tungsten(VI) oxide (P21/c), Ca incorporated on the W sublattice, using elemental reference phases for the atomic chemical potentials by rev-vdW-DF2 with HSE06 band edges (remark: not checked against measurements) -> E_form (E_F at midgap) 5.55 eV, defect charge state q (E_F at midgap) -2 e
gas-phase protolysis MoHCp(CO)3 + N2H4 → Mo(NH2NH)Cp(CO)3 + H2 by transition-state theory with Eckart tunneling on PBE0-D3(BJ)//ωB97X-D3(BJ) (remark: the same calculation in ωB97M-V missed its lab check on rates; part of the path wasn't followed, so the barrier may be higher) -> decadic logarithm of the reaction rate constant in cm³ per molecule per second at 100 °C in the high-pressure limit -47.2, decadic logarithm of the reaction rate constant in cm³ per molecule per second at 200 °C in the high-pressure limit -40.2, decadic logarithm of the reaction rate constant in cm³ per molecule per second at 300 °C in the high-pressure limit -35.6, decadic logarithm of the reaction rate constant in cm³ per molecule per second at 400 °C in the high-pressure limit -32.3
HZO (Pc), Ag incorporated on the Hf sublattice, ferroelectric orthorhombic phase with alternating (001) planes of Hf and Zr, q = 0, S = 1/2, near-C1 symmetry by r²SCAN on HSE06 geometries -> sum of Ag atomic spin populations 0.07 electrons, sum of Hf atomic spin populations -0.01 electrons, sum of O atomic spin populations 0.96 electrons, sum of Zr atomic spin populations -0.02 electrons
bare TiN film surface, (100) orientation, reaction GaEt3 → GaEt2* + Et* (dissociative adsorption), cell cross-section 1.16 nm² parallel to the surface by rev-vdW-DF2//r²SCAN+rVV10 (remark: not checked against measurements) -> adsorption energy before reaction (negative if bound) -1.33 eV, energy of reaction, from isolated reactants to product -0.58 eV
[Au(NO3)(OH)(H2O)2]+ in water, square planar, singlet, ligand bound by 1 O; ligand, in any protonation state: nitrate by B3LYP-D4/C-PCM with no outer waters -> Au–O bond distance to the ligand 1.991 Å, Au–OH bond length 1.943 Å, shortest bond distance between gold and an aqua ligand 2.046 Å, longest Au–water bond distance 2.083 Å
the aqueous cleavage of the Si-Ge bond of SiH3-GeH3 (a cluster model of SiGe) by F⁻ with NH4⁺, 3 further explicit waters, etchant at 1 mol/L, its parts already together, associative path by ωB97M-V/SMD//B3LYP-D4 (remark: this method missed its lab check) -> ΔG_RC relative to isolated reactants (T = 25 °C) 32.0 kJ/mol, ΔG‡(TS1) vs. separated reactants (Si–F formation, 25 °C) 67.2 kJ/mol, Gibbs free energy at 25 °C of adduct intermediate Int1 referenced to the infinitely separated reactants 47.0 kJ/mol, Gibbs energy of the 2nd intermediate with respect to the infinitely separated reactants at 25 °C (bond ruptured, new group attached to the centre) 62.1 kJ/mol, Gibbs free energy of intermediate 3 (bond cleaved, new group on the central atom) relative to the separated reactants at 25 °C 61.3 kJ/mol, Gibbs free energy change at 25 °C from the separated reactants to transition state 4 (H-transfer step) 73.7 kJ/mol
β-gallium(III) oxide, Be incorporated on the Ga sublattice neighboring C incorporated on the O sublattice, charge 0, spin 1/2, on the Ga site with 4 O at a mean 1.84 Å and the O site with 3 Ga at a mean 1.87 Å, about C1 symmetry, nucleus: Ga with 4 O at 1.81 to 2.01 Å, 2.83 Å from the atom with the most spin by PBEsol on HSE06 geometries (remark: this charge is never the stable one; the isotropic part lacks core polarization) -> isotropic hf interaction constant a of ⁶⁹Ga 118 MHz, b(⁶⁹Ga) (axial hf term, A∥ = a + 2b) 7.54 MHz
bare Ru(0001) surface, band of the skeletal bend at N bonded to two C and two Ru (mixed with the antisymmetric Ru-N stretch of N bonded to two C and two Ru; skeletal bend at Ru bonded to N and 9 Ru; the lower in wavenumber of 2 such; one mode per cell) at the reacting site after the step SiMe3* → SiMe2* + Me* (earlier: SiMe3(NMe2) dissociates at its bond to NMe2), cell covering 1.0 square nanometres by r²SCAN+rVV10 (remark: not checked against measurements; the product may have lower forms) -> IR intensity per cell with the field normal to the surface 0.0 km/mol
rearranged form of amorphous HfO2 with F, then modified (added HF: 0.8 per nm²), recoil ejection of H from the surface, kick along the outward normal to the H atom, which has 1 H-O bond to the surface and lies 2.64 Å below the highest atom, 1.19 nm² cell at 0 K, one trajectory after a recoil of 7.959 eV by r²SCAN molecular dynamics (remark: a learned potential made the glass) -> surface-normal KE of H (t = 1.39 fs) 7.71 eV, surface-normal KE of H (t = 2.85 fs) 5.98 eV, surface-normal KE of H (t = 4.53 fs) 3.66 eV, surface-normal KE of H (t = 6.55 fs) 2.10 eV, surface-normal KE of H (t = 9.23 fs) 1.36 eV, surface-normal KE of H (t = 12.5 fs) 0.93 eV
IrAl (Pm-3m), vacancy-mediated Sn diffusion, substitutional on the Al site, paired with V_Al by r2SCAN (remark: not checked against measurements; the ideal crystal is unstable in this method) -> binding energy of the solute–vacancy pair (positive values mean binding) 0.50 eV
bare Mo(110), band of the bend of CH bonded to two C and two Mo (mixed with the bend of CH bonded to two C and Mo; the 4th highest in wavenumber of 5 such; 2 modes per cell) at the reacting site after the step C5H5* → C5H4* + H* (earlier: Cp is adsorbed alone), 1.1 nm² cell by PBEsol (remark: such values missed their lab check in r2SCAN+rVV10; the product may have lower forms) -> ω_harm (intensity-weighted mean) 854 cm⁻¹
niobium disilicide (P6222), vacancy-mediated Y diffusion, substitutional on the Nb site, paired with V_Nb by optB86b-vdW on r²SCAN geometries (remark: the same calculation in r2SCAN missed its lab check; an upper bound) -> activation energy for diffusion with a frozen-in vacancy concentration 4.34 eV
aqueous cleavage of the Si-H bond of Si(OH)-H on an edge of a ten-atom cage cut from silicon and capped with H, as on a (100) face (a cluster model of silicon) by OH⁻ with N(CH3)4⁺, microsolvated by 3 additional H2O, c(preassociated etchant) = 1 mol/L, competing associative path, not the lowest path found by r²SCAN-D4/SMD//B3LYP-D4 (remark: this method missed its lab check) -> activation free energy at 25 °C (largest rise from the reactants or any earlier minimum) 58.4 kJ/mol
a-InGaZnO4 cooled at a rate of 3 × 10¹² K/s, O atom (neighbours Ga at 1.85 Å (which has 4 O), Zn at 1.90 Å (3 O), In at 2.15 Å (5 O); 2.75 Å from the defect) at an O vacancy holding one H (charge +1; as H on metal; the missing O was bonded to 1 In, 1 Ga and 1 Zn; nearest metals Ga at 1.9 Å, Zn at 1.9 Å, In at 2.2 Å, Ga at 3.5 Å and Ga at 3.5 Å) by LAK on r²SCAN geometries (remark: such values missed their lab check; a learned potential made the glass) -> ¹⁷O quadrupolar coupling constant C_Q 4.85 MHz, η_Q 0.35
In-Zn-O in the amorphous phase (In:Zn at. ratio 2:1), O atom (neighbours In at 2.16 Å (which has 3 O), In at 2.20 Å (5 O), In at 2.21 Å (6 O), In at 2.44 Å (5 O); 2.79 Å from the defect) at an O vacancy with one H 3.3 Å away (charge 0; as H on metal; the missing O was bonded to 1 In and 2 Zn; the metals nearest to the vacant site are In at 2.0 Å, In at 2.0 Å, In at 2.6 Å, In at 2.7 Å and In at 3.8 Å) by HSE06 on r²SCAN geometries (remark: a learned potential made the glass; it may ionize in a larger cell; this form is never the stable one in HSE06) -> s-channel spin population in the atom's projector augmented-wave sphere 0.005 electrons, p contribution to the atom's net spin in its projector augmented-wave (PAW) sphere 0.050 electrons
tantalum (Im-3m), migration of the He interstitial, at the top of the highest barrier on the 3D diffusion pathway, 3 Ta neighboring He by r2SCAN -> shortest helium-tantalum distance 1.92 Å, He offset from the nearest ideal Ta position 1.69 Å, jump length of He 1.17 Å
Mo2C (Pbcn), Ca on Mo's site by optB86b-vdW on r²SCAN geometries (remark: not checked against measurements) -> solution energy of Ca relative to bulk Ca and bulk Mo 1.61 eV
hafnon (hafnium silicate), B incorporated on the Si sublattice neighboring P incorporated on the Si sublattice, charge +1, spin 1/2, about Cs symmetry, nucleus: P with 4 O at 1.54 Å, part of the defect, 5.03 Å from the atom with the most spin by DD-PBE0 on HSE06 geometries -> local spin population from Voronoi analysis 0.000 electrons
interstitial Si near the interface of SiO2 on Si(001) (model 3), in a-SiO2, 2.3 Å from interface 1, nearest neighbours 2 O + 2 Si (q = +2) and 3 Si (q = -2) by HSE06 (remark: one site in one model; one charge is only metastable; its depth differs with its charge; this method missed its lab check; includes rebonding) -> ε_vert(-2→-1) − E_V(Si) 0.90 eV, reorganization energy in the final charge state, q = -2 → -1 1.37 eV, ΔQ = (Σ m_i ΔR_i²)^½ between charge states -1 and -2 10.3 amu^½ Å
amorphous In-Ga-Zn oxide (In:Ga:Zn = 1:1:4), In atom (bonded to 5 O; 3.89 Å from the defect) at an O vacancy holding one H (charge -1; as H on metal; the missing O was bonded to 1 Ga and 2 Zn; nearest metals Ga at 1.6 Å, Zn at 1.7 Å, Zn at 2.3 Å, Zn at 3.1 Å and Zn at 3.2 Å) by LAK on r²SCAN geometries (remark: such values missed their lab check, which had only other elements; a learned potential made the glass; metals trap two of the electrons, and in HSE06 such forms are almost never as stable as charge +1) -> quadrupole coupling constant C_Q of ¹¹⁵In 204 MHz
YAG (Y3Al5O12) (Ia-3d), Nb on Y's site by HSE06 (remark: the carriers may be the host's own; a charge may not be stable) -> minimum stable charge q_min -1 e
interstitial Bi atom in porous organosilicate glass (SiCOH) with two methyls per three Si atoms, defect charge +2, E_F at mid-gap, mean over cells (lowest-energy site in each) by HSE06 on r²SCAN geometries (remark: not checked against measurements; the glass is a bond-switching model) -> formation energy with μ_Bi set to the energy of an isolated Bi atom 2.55 eV
amorphous silicon oxycarbide with 9% C and no H (modelled as Si42C10O64), reaction Si-O + H2S → Si-SH + H-O of one molecule with one Si-O bond, at one 1.67 Å bond picked as typical, with the attacked Si bonded to 3 O and 1 C, and the leaving O to 2 Si at an angle of 131° to the bond, with the molecule beside it, before it reacts by r²SCAN+rVV10 (remark: the glass is a bond-switching model) -> net atomic charge on the attacked Si (Bader) 3.09 e, net atomic charge of the leaving O from Bader analysis -1.62 e, Bader charge of the sulfur from the molecule 0.04 e, net Bader charge on the transferring H 0.02 e
hydroxylated MgO(111) with 13.1 bridging OH groups per nm², those unreacted O-H bonds that were held in place (8 per cell) around the step O-H* + SiMe3(NMe2) → O-SiMe3* + HNMe2, cell covering 0.9 square nanometres by finite-field PBEsol (remark: not checked against measurements; the product may have lower forms; each bond is taken as a local mode) -> total IR intensity of their stretching modes after the reaction step (electric field normal to the surface) 16 km/mol
ZB gallium arsenide, Ag incorporated on the Ga sublattice, q = -1, S = 1/2, approximately C1 symmetry by r²SCAN on HSE06 geometries (remark: sensitive to the k-mesh) -> sum of Ag atomic spin populations 0.13 electrons, sum of As atomic spin populations 0.76 electrons, sum of Ga atomic spin populations 0.11 electrons
free-standing single-layer hexagonal BN, one impact of a neutral 5 eV Cl atom, incident along the normal, on a line that passes 0.71 Å from B at the top and 0.73 Å from N at the top, slab at 0 K, at the moment of the greatest force on the projectile by r2SCAN (remark: not checked against measurements; one trajectory, not a mean) -> E_pot − E_pot(slab at rest, projectile at ∞) 2.70 eV
GaN (P63mc), Be on Ga's site at the threading edge (a-type) dislocation, Burgers vector 1/3⟨11-20⟩, line along [0001], glide plane (1-100), core structure: 8 ring, one defect per 10.4 Å of line by HSE06 on r²SCAN geometries (remark: the same calculation in r2SCAN missed its lab check in Si) -> defect–dislocation interaction energy at defect charge q = -1, with attraction counted as positive 1.87 eV
N vacancy near the Si3N4/polar-GaN interfaces, N-face (000-1) GaN/a-Si3N4 interface 2, site 1.8 Å into the Si3N4, bonded to 3 Si by r2SCAN (remark: one site in one model; a metastable level in HSE06; the same calculation in HSE06 missed its lab check) -> 0/-1 trap level above the GaN valence band edge 1.27 eV
InAl3P4 (P-43m), Ce incorporated on the In sublattice, ordered compound, μ_i set to the pure elements by HSE06 (remark: a hybrid suits this metal reservoir poorly; not checked against measurements) -> E_form (E_F at midgap) -1.06 eV, defect charge state q (E_F at midgap) 0.00 e, ΔE_f(q = +1) with the Fermi energy at the VBM -1.07 eV, ΔE_f(q = 0) with the Fermi energy at the VBM -1.06 eV
A-lanthana, Hf incorporated on the La sublattice neighboring Hf incorporated on the La sublattice, minimum-energy configuration at every charge state by HSE06 (remark: depends on the cell's size; not checked against measurements) -> strain derivative of the defect formation energy, dE_f/dε, for biaxial tension in the (001) plane, q = -2, E_F at the VBM -46 meV/%, dE_f/dε for uniaxial stress ∥ [100] (ε > 0 in tension, q = -2, E_F = E_VBM, min. over orientations) -65 meV/%, upper limit over orientations of the formation energy vs. tensile strain slope, uniaxial stress along [100], charge -2, Fermi energy at the valence band edge 21 meV/%
a-In–Ga–Zn–O with cation ratio In:Ga:Zn = 3:1:2, Zn atom (bonded to 5 O; 3.56 Å from the defect) at interstitial H (charge +1; as a hydroxyl; nearest metals In at 2.4 Å, In at 2.4 Å, Ga at 2.4 Å, Zn at 2.6 Å and Zn at 3.2 Å) by r2SCAN (remark: not checked against measurements; a learned potential made the glass; without the cell's charged background, about 0.2 eV higher per unit of positive charge; with the core hole its sign may differ) -> initial-state chemical shift of the Zn 1s binding energy from its mean in the defect-free film -0.24 eV, initial-state Zn 1s core-level binding energy shift relative to the same atom in the defect-free structure 0.10 eV
oxidative-addition intermediate for CoH(PF3)3(g) + H2(g) → CoH3(PF3)3(g), singlet state, after bond formation but before bond cleavage by PW6B95-D3(BJ)//ωB97X-D3(BJ) (ωB97X-V for some structures) (remark: not checked against measurements) -> enthalpy relative to the separated reactants at 298 K -72.6 kJ/mol